DFT results

| Formula | Symmetry | Method | Result |
|---|---|---|---|
| Pr₂NiZn intermetallic | P2₁/m, #11 | r²SCAN | volumetric mass density 6.94 g cm⁻³; energy relative to competing phases 17 meV per atom; electronic DOS g(E_F) 0.78 per eV per atom |
| lanthanum yttrium oxide (La₃YO₆) | Ia3̄, #206 | HSE06 | theoretical direct gap E_g^dir 4.80 eV; theoretical electronic band gap E_g with SOC included 4.54 eV; volumetric mass density 5.74 g cm⁻³; energy relative to competing phases 21 meV per atom |
| Th3Ni3As4 | I-43d | r²SCAN | magnetic moment 0.00 μB per atom |
| MnCaP₂O₇ | P1̄, #2 | r2SCAN+U | Wulff shape elongation 1.082; particle flatness (Wulff model) 1.52; dominant facet family's share of the equilibrium crystal shape (ECS) area 28 %; weighted surface energy γ̄ (Wulff shape) 0.54 J m⁻²; formation energy of a 5-nanometer particle -2.727 eV atom⁻¹; equilibrium crystal shape (ECS) sphericity Ψ 0.84 |